Simulation summary

When amorphous Si91B9 oxynitride with 90% N is calculated with r²SCAN+rVV10 (remark: a learned potential made the glass), the longitudinal speed of sound is 9.79 km/s and the transverse speed of sound is 5.66 km/s.
We ran r²SCAN+rVV10 on Si<sub>0.95</sub>Zr<sub>0.05</sub>O<sub>1.381</sub>N<sub>0.413</sub> glass (remark: a learned potential made the glass) and found that its harmonic heat capacity (500 K) is 0.919 J/(g K) and its harmonic heat capacity (600 K) is 0.982 J/(g K).
We ran r²SCAN+rVV10 on amorphous Hf39Al32Zr29 oxide (remark: a learned potential made the glass; this method failed its lab check; its conductivities tend to be low) and found that its Allen-Feldman thermal conductivity (600 K) is 1.12 W/(m K).
When Hf<sub>0.76</sub>Y<sub>0.18</sub>La<sub>0.06</sub>O<sub>1.276</sub>N<sub>0.403</sub> glass is calculated with r²SCAN+rVV10 (remark: a learned potential made the glass), the harmonic heat capacity (500 K) is 0.324 J/(g K) and the harmonic heat capacity (600 K) is 0.334 J/(g K).
We ran r²SCAN with HSE06's shift on 48.2Al<sub>2</sub>O<sub>3</sub>-27.2Y<sub>2</sub>O<sub>3</sub>-24.6SiO<sub>2</sub> glass (mol%) (remark: a learned potential made the glass) and found that its calculated Tauc gap is 5.994 eV and its refractive index at 633 nm is 1.751.
We ran r²SCAN+rVV10 on amorphous Ge25Se38Te37 (remark: a learned potential made the glass; this method failed its lab check; its conductivities tend to be low) and found that its Allen-Feldman thermal conductivity (100 K) is 0.113 W/(m K), its Allen-Feldman thermal conductivity (150 K) is 0.118 W/(m K), its Allen-Feldman thermal conductivity (200 K) is 0.120 W/(m K), its Allen-Feldman thermal conductivity (250 K) is 0.121 W/(m K), its Allen-Feldman thermal conductivity (400 K) is 0.123 W/(m K) and its Allen-Feldman thermal conductivity (500 K) is 0.123 W/(m K).
We ran r2SCAN on substitutional yttrium on the indium site in In<sub>40</sub>O<sub>60</sub> glass (average over sites, Fermi level at the valence band maximum, relative to bulk hcp Y and bulk tetragonal In) (remark: the same calculation in HSE06 failed its lab check; a learned potential made the glass) and found that its formation energy (charge +1) is -4.99 eV and its formation energy (charge 0) is -4.92 eV.
When substitutional tungsten on the hafnium site in Hf<sub>33.33</sub>O<sub>66.67</sub> glass (site average) is calculated with HSE06 (remark: this method failed its lab check; a learned potential made the glass), the effective correlation energy U (charge +1) is 0.68 eV and the effective correlation energy U (charge 0) is 0.86 eV.
We ran r²SCAN+rVV10 on 85.1HfO<sub>2</sub>-14.9Sc<sub>2</sub>O<sub>3</sub> glass (mol%) (remark: a learned potential made the glass; this method failed its lab check; its conductivities tend to be low) and found that its Allen-Feldman thermal conductivity (600 K) is 1.01 W/(m K).
When Si<sub>0.89</sub>Al<sub>0.11</sub>O<sub>0.669</sub>N<sub>0.851</sub> glass is calculated with r²SCAN+rVV10 (remark: a learned potential made the glass; this method failed its lab check; its conductivities tend to be low), the Allen-Feldman thermal conductivity at 300 K is 1.23 W/(m K) and the thermal diffusivity at 300 K is 0.608 mm²/s.
We ran r²SCAN+rVV10 on C<sub>50</sub>H<sub>50</sub> glass (ρ = 1.605 g/cm³) (remark: a learned potential made the glass; this method failed its lab check; its conductivities tend to be low) and found that its Allen-Feldman thermal conductivity at 300 K is 0.778 W/(m K) and its thermal diffusivity at 300 K is 0.429 mm²/s.
We ran r²SCAN+rVV10 on 73.9In<sub>2</sub>O<sub>3</sub>-26.1ZnO glass (mol%) (remark: a learned potential made the glass; this method failed its lab check; its conductivities tend to be low) and found that its Allen-Feldman thermal conductivity (600 K) is 0.874 W/(m K).
We ran r2SCAN on 70SiO<sub>2</sub>-30SrO glass (mol%) (remark: a learned potential made the glass) and found that its static dielectric constant is 7.016.
We ran r²SCAN+rVV10 on Si<sub>0.91</sub>Mg<sub>0.09</sub>O<sub>0.244</sub>N<sub>1.111</sub> glass (remark: a learned potential made the glass) and found that its Cahill-Pohl minimum thermal conductivity at 300 K is 1.5 W/(m K), its Cahill-Pohl minimum thermal conductivity at high temperature is 2.2 W/(m K), its longitudinal speed of sound is 9.33 km/s and its transverse speed of sound is 5.41 km/s.
When amorphous Al62Ta31Zr7 oxide is calculated with r2SCAN (remark: a learned potential made the glass), the static dielectric constant is 12.465.
We ran r²SCAN+rVV10 on 72.6SnO<sub>2</sub>-11.7In<sub>2</sub>O<sub>3</sub>-15.6ZnO glass (mol%) (remark: a learned potential made the glass) and found that its Cahill-Pohl minimum thermal conductivity at 300 K is 0.94 W/(m K), its Cahill-Pohl minimum thermal conductivity at high temperature is 1.1 W/(m K), its longitudinal speed of sound is 5.15 km/s and its transverse speed of sound is 2.65 km/s.